DFT results

Calculations on BEu2IN2 (space group R-3m) with r²SCAN yield an E_f of -1.46 eV atom⁻¹.

Calculations on MoO6Rb4 (space group P1) with r2SCAN+rVV10 yield an E_f of -1.84 eV atom⁻¹.

Calculations on Ga2Pd3SbZr3 (space group P3m1) with r²SCAN yield an E_f of -0.77 eV atom⁻¹.

As measured, CaMoO4 (I41/a) has a formation enthalpy of -1546.8 kJ/mol (298 K). Calculations on powellite (calcium molybdate) with PBEsol yield an E_f of -2.59 eV atom⁻¹.

With HSE06, we obtain for BaN2Si (space group I222) an E_f of -1.07 eV atom⁻¹.

With HSEsol, we obtain for BrCl4Cs2Pd (space group P4/mmm) an E_f of -1.41 eV atom⁻¹.

Calculations on Br2ClPd (space group Immm) with r2SCAN+rVV10 yield an E_f of -0.43 eV atom⁻¹.

With PBE0, we obtain for CsF6Rb2 (space group P-3m1) an E_f of -1.82 eV atom⁻¹.

With HSE06, we obtain for Bi2F7Rb (space group Cmm2) an E_f of -2.56 eV atom⁻¹.

With r2SCAN+rVV10, we obtain for FLuSe (space group Pnma) an E_f of -3.14 eV atom⁻¹.

Calculations on R8 Ge (space group R-3) with r²SCAN yield an E_f of 0.18 eV atom⁻¹.

Calculations on Mn3NaNb4O12 (space group Im-3) with PBE+U yield an E_f of -2.58 eV atom⁻¹.